Simulation summary

| Compound | Space group | System | Theory | Remark | Result |
|---|---|---|---|---|---|
| Ba2LaTaO6 | Fm-3m | - | r²SCAN | - | lowest q = 0 optical phonon frequency ν_opt (minus sign if imaginary) -140.8 cm-1 |
| gallium aluminum arsenide GaAl2As3 | Imm2 | at p = 3 GPa | r²SCAN | - | lattice parameter along the a axis 3.965 angstrom; unit-cell edge length b 11.89 angstrom; length of lattice vector c 5.602 angstrom; density 4.382 g/cm³; mean NN distance 2.426 angstrom; minimum distance from Al to its nearest neighbors 2.425 angstrom |
| SrIr2In2 | I4/mmm | - | r²SCAN | - | calculated bandgap 0.00 eV |
| AsNiSb | P21/c | - | PBEsol | - | B0 114 GPa |
| Ag2Ga2S3Te | C2 | +3% biaxial strain in (001), no Poisson relaxation | HSE06 | - | calculated Eg^dir 1.708 eV; E_strain 15.40 meV atom⁻¹; mean in-plane normal stress in the tension-positive convention 3.258 GPa |
| In2AlGaSe4 | P1 | +1.6% biaxial strain in the (001) plane, other dimensions held | HSE06 | - | calculated Eg^dir 1.438 eV |
| Ti3NbW2Al2 | I4mm | - | LDA (VWN) | - | DOS within ~0.4 eV of EF 0.633 states/eV per atom |
| K3TaSe3S | Cm | - | r²SCAN | doubtful | CBM effective mass 2.46 m_e |
| barium ruthenium indium oxide Ba2RuInO6 | Fm-3m | +1% equibiaxial strain in (111) | AM05 | not the ground state | largest local spin magnetic moment μ_spin 1.819 μ_B |
| COZr4 | P2/m | - | MACE-MPA-0 (machine-learned potential) | - | V/N 16.5 Å3/atom |
| intermetallic Co4Ni | Immm | - | HSE06 | doubtful: the cell isn't fully relaxed | DOS within ~0.2 eV of EF 0.313 states/eV per atom; spin polarization near the Fermi level -32.47 %; largest local spin magnetic moment μ_spin 2.131 μ_B |
| potassium tantalum arsenide KTaAs2 | I-42d | - | PBEsol | - | ΔEf -0.09 eV atom⁻¹ |
| intermetallic W2TaMo3 | P4mm | - | TM | - | DOS within ~0.2 eV of EF 0.481 states/eV per atom |
| calcium zinc phosphide CaZn2P | Cm | - | PBEsol | - | ΔEf -0.42 eV atom⁻¹ |
| indium aluminum tungsten oxide InAlWO6 | P-31c | +3% biaxial strain in (0001), no Poisson relaxation | PBEsol | - | lowest q = 0 optical phonon frequency ν_opt (minus sign if imaginary) 87.92 cm-1; ⟨ε∞⟩ 5.263; long-wavelength refractive index n∞ averaged over polarisation directions 2.294; extraordinary minus ordinary refractive index -0.144 |
| NiO3Si | R-3 | uniaxial [0001] strain of -2.25%, laterally clamped | PBEsol+U+SOC | - | largest local spin magnetic moment μ_spin 1.751 μ_B; magnitude of the largest atomic orbital magnetic moment 0.170 μ_B |